r2SCAN+rVV10 predicts that Cr(CO)6 adsorbed on bare C54-TiSi2(001) (coverage 0.64 per nm², intact) (remark: the thin slab distorts; the surface is metastable, as it has a lower form) has a shortest bond from adsorbate Cr to surface Si of 2.55 Å, a shortest bond from adsorbate C to surface Ti of 2.18 Å, a shortest bond from adsorbate C to surface Si of 1.90 Å, a shortest bond from adsorbate O to surface Ti of 1.88 Å, a largest change in Cr-C bond length on adsorption of 0.322 Å and a largest change in C-O bond length on adsorption of 0.250 Å.